First-principles data

dangling bond of N3≡Si• type near the Si3N4 interface with both polar faces of GaN, 1.0 Å into the amorphous Si3N4 from interface 2, the N face, (000-1), of GaN against Si3N4, total charge 0, reaction: Si-H + H2O → Si-OH + H2
functional: r2SCAN+rVV10 + transition-state theory with a kT/h prefactor
remark: one path at one site in one model; not checked against measurements
common logarithm of the forward rate coefficient in s⁻¹, with zero-point correction, at 125 °C: -7.9
common logarithm of the forward rate coefficient in s⁻¹, with zero-point correction, at 400 °C: 0.8
log10 of the backward rate constant in s⁻¹, including ZPE correction, at 125 °C: -5.4
log10 of the backward rate constant in s⁻¹, including ZPE correction, at 400 °C: 2.3

hexagonal NbSi2 (space group P6222, hexagonal), W_{Nb} center
functional: LAK + defect scattering theory
remark: not checked against measurements
direction-averaged residual resistivity per atomic percent in the dilute limit: 9.77 μΩ cm per at.%

Ru(0001) surface with a 1/4 ML p(2×2) oxygen adlayer in hcp hollow sites, C atom (bonded to 3 H and Si; one of 3 alike) of intact adsorbed trimethyl(pyrrolidino)silane, coverage 0.99 per nm²
functional: RPBE ΔSCF on r2SCAN+rVV10 geometries
remark: not checked against measurements; the hole is probably overscreened in this small cell; a charge-transfer final state, so the main line may lie higher
core-level C 1s binding-energy shift (relative to C bonded to 3 H and Si in gaseous SiMe3(NC4H8), after adding the adsorbate-free surface's work function): 0.24 eV

loss of neutral CO from Fe(CO)3(N2)⁻ to form Fe(CO)2(N2)⁻ in the gas phase
functional: ωB97M-V//ωB97X-D3(BJ)
remark: not checked against measurements; the double hybrid and the other functionals disagree; spin-contaminated
fragmentation energy at 0 K: 1.75 eV

cubic AlPd (space group P213, cubic), disorder due to antisite defects, long-range order parameter 0.00, where 1 is ordered and 0 random, atoms at rest, averaged over directions
functional: PBEsol + Kubo-Greenwood
remark: not checked against measurements; the lattice partly rebuilt itself on relaxing; a cell changed shape, which a film might not allow
residual electrical resistivity: 115 micro-ohm cm

gas-phase dissociative electron attachment e⁻ + Zn(OiPr)2 → Zn(OiPr)⁻ + OiPr
functional: PBE0-D3(BJ)//ωB97X-D3(BJ)
remark: not checked against measurements
Eth (thermochemical, 0 K): 1.84 eV

CH3CHOH(ads) → CH3CHO(ads) + H(ads) on the Mo(110) surface
functional: harmonic transition-state theory on rev-vdW-DF2
remark: this method missed its lab check on barriers
log10(k1/s⁻¹), forward step, T = 200 °C: 9.0
log10(k1/s⁻¹), forward step, T = 300 °C: 9.6
log10(k1/s⁻¹), forward step, T = 400 °C: 10.1
300 °C reverse rate constant per site at unit coverages, log10(k/s⁻¹): -2.5

gas-phase reaction e + SbOF2 → SbF2 + O⁺ + 2e
functional: ωB97M-V//ωB97X-D3(BJ)
remark: not checked against measurements
Eth (thermochemical, 0 K): 16.95 eV

clean Si(001)-2×1, strained by −3.0% in its plane, with its top layer of P, reaction 2 P (top layer) → P2(g) + a dimer vacancy (desorption of a group V dimer) at the two atoms of one dimer (bare P and bare P), 2.22 nm² cell
functional: HSE06-D3(BJ)//r2SCAN+rVV10
remark: not checked against measurements; for the first to leave a perfect terrace; no saddle was found
E_act: 6.66 eV

the aqueous conversion of [TiO(OH)3]⁻ (tetrahedral, singlet) to [Ti(OH)5]⁻ (trigonal bipyramidal, singlet), balanced by liquid water
functional: LC-ωPBE-D3(BJ)/SMD//B3LYP-D4 with no outer waters
remark: not checked against measurements
standard ΔG at 25 °C: 31.3 kJ mol⁻¹

phosphosilicate glass with one P to eight Si (modelled as Si32P4O74), one CO molecule, at one cell's lowest site, centred 2.76 Å from the nearest atom of the undisturbed glass, closest contact C to O 2.68 Å, at rest
functional: r2SCAN+rVV10
remark: the glass is a bond-switching model
ω_harm of the guest (highest mode, fixed host): 2170 cm-1
harmonic vibrational frequency of the guest's 2nd highest mode with the glass atoms frozen: 230 cm-1
guest harm. vib. freq. (3rd highest, glass fixed): 150 cm-1
4th highest harmonic frequency of the guest (host atoms fixed): 120 cm-1
5th highest harmonic frequency of the guest (host atoms fixed): 100 cm-1
6th highest harmonic frequency of the guest (host atoms fixed): 60 cm-1

reaction cyclo[CH(O)CHCHCHCH]* → (Cp)* + O* on Rh(111) precovered with 9.9 O per nm², 1.01 nm² cell
functional: harmonic transition-state theory on RPBE//rev-vdW-DF2
remark: the layer rearranges into a higher form than its reference, and a lower one may exist; the search may have missed a lower arrangement of the layer
log10(k1/s⁻¹), forward step, T = 200 °C: 1.0
log10(k1/s⁻¹), forward step, T = 300 °C: 3.3
log10(k1/s⁻¹), forward step, T = 400 °C: 4.9
300 °C reverse rate constant per site at unit coverages, log10(k/s⁻¹): 2.0

O-loss channel forming WS2⁻ in DEA to gaseous WOS2
functional: CCSD(T)//ωB97X-D3(BJ)
remark: not checked against measurements; a large triples correction
Eth (thermochemical, 0 K): 4.09 eV

GaAs, S_{As} center, charge +1, no free-carrier scattering, 1e20 defects/cm³
functional: PBEsol (partly with r2SCAN force constants) + T-matrix and Boltzmann transport
remark: the same calculation in r2SCAN missed its lab check on dopants that give free carriers; the defect's scattering is probably a little low
average phonon-defect scattering rate at 0.5 THz: 0.0070 ns⁻¹
average phonon-defect scattering rate at 1 THz: 0.13 ns⁻¹
average phonon-defect scattering rate at 1.5 THz: 1.3 ns⁻¹
average phonon-defect scattering rate at 2 THz: 9.3 ns⁻¹
average phonon-defect scattering rate at 3 THz: 11 ns⁻¹
average phonon-defect scattering rate at 4 THz: 7.7 ns⁻¹

SiCl2CH3 adsorbed on the Co/Si-terminated CoSi(100) surface
functional: rev-vdW-DF2
shortest Si–Co bond length between adsorbate and surface: 2.23 Å
shortest Cl–Co bond length between adsorbate and surface: 2.41 Å
d(C–H) in the adsorbate: 1.10 Å
d(C–Si) in the adsorbate: 1.88 Å
largest Si-Cl bond length inside the adsorbate: 2.27 Å

gaseous ZnFI, name: fluoroiodozinc
functional: PBE0-D3(BJ)//ωB97X-D3(BJ)
remark: not checked against measurements
adiabatic ionization energy (AIE): 10.13 eV
EA_adiab: 1.19 eV

amorphous In-Ga-O with In:Ga = 1:1, O atom (bonded to 1 In and 2 Ga at 1.87 to 2.10 Å), defect-free, quenched sample 4
functional: HSE06 on r2SCAN geometries
remark: such values missed their lab check; a learned potential made the glass
¹⁷O quadrupole coupling C_Q (eQV_zz/h): 6.66 MHz

Hf(MeCp)2Me(OMe) adsorbed on hydroxylated monoclinic HfO2(-111), with 2.3 terminal OH and 2.3 bridging OH per nm², coverage 0.76 per nm², intact
functional: r2SCAN+rVV10
deformation energy of the substrate: 0.52 eV
deformation energy of the adsorbate: 1.35 eV
interaction energy of the deformed adsorbate and surface: -3.38 eV
change in nonlocal dispersion energy on adsorption: -0.99 eV

O vacancy near the interface between monoclinic HfO2(001) and amorphous SiO2, HfO2 on top, 5.9 Å into the monoclinic HfO2 from interface 1, at a site bonded to 3 Hf
functional: HSE06
remark: one site in one model; this method missed its lab check
optical charge-transition level (+1 → 0) above EV of m-HfO2: 5.10 eV
ionic relaxation energy in charge state 0 after a vertical transition from charge state +1: 1.05 eV
optical charge-transition level (0 → +1) above EV of m-HfO2: 2.89 eV
ionic relaxation energy in charge state +1 after a vertical transition from charge state 0: 1.16 eV
mass-weighted structural difference between the equilibrium geometries in charge states +1 and 0: 4.1 amu^½ Å

gaseous NMe⁺, doublet, rearranged, cation of: methylnitrogen
functional: ωB97X-D3(BJ)
zero point energy (ZPE): 0.991 eV
harmonic frequency of the softest vibrational mode: 580 cm-1
highest harmonic frequency: 3535 cm-1

amorphous indium gallium zinc oxide (In:Ga:Zn = 3:2:1 in atomic ratio) with interstitial oxygen, at a site where it rests at charge 0 as a peroxide ion, with O bonded to Ga at 1.93 Å, In at 2.28 Å, and O bonded to In at 2.25 Å, Fermi level at the conduction band minimum, against ½O2
functional: HISS
remark: a learned potential made the glass; not checked against measurements, and a related check on crystals missed; one site in one model
energy required to form the defect in charge state -2: -1.81 eV

Cl/Si(100)-(2×1) with Cl-Si-Si-Cl dimers, etch step (*Si)2(*SiCl)SnCl + Cl2(g) → (*Si)(*SiCl)SnCl2 + *SiCl (Cl2 breaking the Sn-Si back bond; Sn in place of the reacting Si atom), 1.18 nm² cell
functional: transition-state theory on HSE06-D3(BJ)//r2SCAN+rVV10 with a ωB97M-V cluster correction
remark: r2SCAN+rVV10 missed its lab check on barriers; a higher saddle may lie on the way; a lower path may exist
base-10 logarithm of the reaction rate in s⁻¹ per unoccupied site, starting from the gaseous reactant at 1 Torr and 25 °C: -12.8
base-10 logarithm of the reaction rate in s⁻¹ per unoccupied site, starting from the gaseous reactant at 1 Torr and 250 °C: -6.4
base-10 logarithm of the reaction rate in s⁻¹ per unoccupied site, starting from the gaseous reactant at 1 Torr and 600 °C: -2.9
log10 of the elementary-step rate constant in s⁻¹ from the adsorbed state at T = 25 °C: -5.6
log10 of the elementary-step rate constant in s⁻¹ from the adsorbed state at T = 250 °C: 1.7

pristine α-Al2O3(0001), N atom (bonded to 2 C and Zr, and to Al of the surface; one of 3 alike) of intact adsorbed Zr(NEtMe)4, coverage 0.73 per nm²
functional: r2SCAN ΔSCF on r2SCAN+rVV10 geometries
remark: not checked against measurements
N 1s binding energy minus that of N bonded to 2 C and Zr in gas-phase Zr(NEtMe)4: 0.79 eV
initial-state part of the N 1s shift (relative to N bonded to 2 C and Zr in gaseous Zr(NEtMe)4): 1.38 eV
final-state (screening) part of the N 1s shift (relative to N bonded to 2 C and Zr in gaseous Zr(NEtMe)4): -0.59 eV

bare Cu(111) slab, C atom (bonded to 3 H and N) of intact adsorbed MeNHNH2, coverage 1.14 per nm²
functional: r2SCAN on r2SCAN+rVV10 geometries
ground-state QTAIM charge of C: 0.31 e